Calculated properties

crystal & symmetry & functional & result \\
\hline
Ca3PbTi4O12 & Pm, no. 6 & HSE06 hybrid DFT & computed band gap E_g 3.06 eV \\
Au2ThF8 & P-1, no. 2 & r2SCAN+rVV10 & crystal density 7.96 g/cc; energy above the lowest-energy combination of other phases 86 meV atom⁻¹; atomization energy per atom 4.44 eV per atom \\